With GGA-PBEsol, we obtain for AuCu3-type ScIn3 (#221) (uniaxial strain ε = -2.4% along [111]) a minimum optical phonon frequency ω_min at the Γ point (imaginary modes negative) of 90.35 cm^-1.